[GGA-PBE] Sc2InAl3N6 in Amm2, neutral N vacancy (site 5 of 6), 24-atom cell, from the pure elements: formation energy = 2.52 eV
[PET-OMAD-S (machine-learned potential)] TaWSe4 in P-6m2, neutral Ta vacancy, 24-atom cell, from the pure elements (remark: doubtful: it includes the strain energy of another functional's geometry): formation energy = 4.29 eV
[GGA-PBEsol] GeSi2N4 in P21/m, neutral N vacancy (site 3 of 4), 28-atom cell, from the pure elements (remark: doubtful): formation energy = 5.17 eV
[r2SCAN+rVV10] MgCdSnSiO6 in R3, neutral Cd-on-Sn antisite, 70-atom cell, from the pure elements (remark: doubtful: it includes the strain energy of another functional's geometry): formation energy = 4.89 eV
[DFT-LDA] MoSeTe in P6̄m2, neutral missing Mo atom (V_Mo) (next to 6 Te), 24-atom cell, from the pure elements: formation energy = 2.72 eV
[PET-OMat-S (machine-learned potential)] ordered In₀.₅Al₀.₅N in P3m1, neutral missing N atom (V_N) (site 5 of 6), 36-atom cell, from the pure elements: formation energy = 1.20 eV
[GGA-PBEsol] VNiSi in F4̄3m, neutral Ni self-interstitial (Niᵢ), 24-atom cell, from the pure elements: formation energy = -0.26 eV
[GGA-PBE] Ge₂TeSSe₂, neutral S-on-Ge antisite (S_Ge) (next to 2 S and 4 Se) in a sheet, 36-atom cell, from the pure elements: formation energy = 1.68 eV